Task: estimate the r²SCAN result for orthorhombic Lu3Pd2Ga9 intermetallic (No. 71).
Answer: ε2^inter(0.5 eV) 63, ε2^inter(0.75 eV) 44, ε2^inter(1 eV) 34, ε2^inter(1.25 eV) 34, ε2^inter(1.5 eV) 35 and ε2^inter(2 eV) 35